Calculated properties

With DFT-HSE06, we obtain for Fe on Hf's site in HfSiO4 (I41/amd) (charge +1, spin 7/2, about C1 symmetry, nucleus: O with 1 Si at 1.61 Å and 1 Hf at 2.20 Å, 2.43 Å from the atom with the most spin) a ¹⁷O principal hyperfine coupling constant (smallest in magnitude) of -3.22 MHz, a ¹⁷O HFC principal value Aii (second largest in magnitude) of -6.06 MHz, a ¹⁷O A-tensor eigenvalue of largest magnitude of -26.8 MHz and a core contribution to the ¹⁷O Fermi contact term of 7.45 MHz.
With DFT-HSE06, we obtain for substitutional Ag on the Ge site in tetragonal GeO₂ (charge -1, spin 1, about D2h symmetry, nucleus: O with 2 Ge at 1.82 Å and 1 Ag at 2.04 Å, 2.04 Å from the atom with the most spin, mean of 2 alike) a ¹⁷O principal hyperfine coupling constant (smallest in magnitude) of -46.0 MHz, a ¹⁷O HFC principal value Aii (second largest in magnitude) of -46.4 MHz, a ¹⁷O A-tensor eigenvalue of largest magnitude of -81.3 MHz and a core contribution to the ¹⁷O Fermi contact term of 8.77 MHz.
Calculations on substitutional Ni on the Al site in alpha-Al₂O₃ (R3̄c) (charge -2, spin 1/2, about C1 symmetry, nucleus: O with 3 Al at 1.77 to 1.87 Å, 2.37 Å from the atom with the most spin) with DFT-HSE06 yield a ¹⁷O principal hyperfine coupling constant (smallest in magnitude) of 1.01 MHz, a ¹⁷O HFC principal value Aii (second largest in magnitude) of 1.19 MHz, a ¹⁷O A-tensor eigenvalue of largest magnitude of -2.75 MHz and a core contribution to the ¹⁷O Fermi contact term of 0.45 MHz.
With DFT-HSE06, we obtain for substitutional Rh on the Zr site in monoclinic ZrO₂ (P2₁/c) (charge +1, spin 1, about C1 symmetry, nucleus: O with 1 Rh at 2.08 Å and 3 Zr at 2.18 to 2.32 Å, 2.08 Å from the atom with the most spin) a ¹⁷O principal hyperfine coupling constant (smallest in magnitude) of -0.43 MHz, a ¹⁷O HFC principal value Aii (second largest in magnitude) of 0.85 MHz, a ¹⁷O A-tensor eigenvalue of largest magnitude of -7.46 MHz and a core contribution to the ¹⁷O Fermi contact term of 0.94 MHz.